{"compound": "Tl2Ba3N4", "space_group": "Pnna", "method": "DFT-HSE06", "theoretical E_g (direct) [eV]": 1.56, "theoretical band gap with SOC [eV]": 1.51}
{"compound": "Ta₂Nb", "space_group": "Cmme", "method": "DFT-PBE", "formation energy [eV/atom]": 0.00}
{"compound": "Sr₅Ag₆Te₂", "space_group": "R3̄m", "method": "r2SCAN+rVV10, from the Fermi surface", "⟨ω_p⟩ [eV]": 3.67}
{"compound": "KBi2Te4", "space_group": "P4/mmm", "method": "DFT-r2SCAN", "spectral bandwidth of optical hyperbolicity [eV]": 1.59, "C* value in CIELAB colour space": 3, "CIE 1976 lightness (L*)": 87, "CIE a*": -1, "b*": 3, "smallest eigenvalue of the plasma frequency tensor [eV]": 1.56}